Calculated properties

Cs2RbV3F12 (P-1) | r2SCAN+U | fluorine 2p occupation number per atom: 5.7 | occupied F 2p band centre relative to the VBM: -4.77 eV
La2MgInN (P4/mmm) | r2SCAN | density of states at the Fermi energy: 0.25 per eV per atom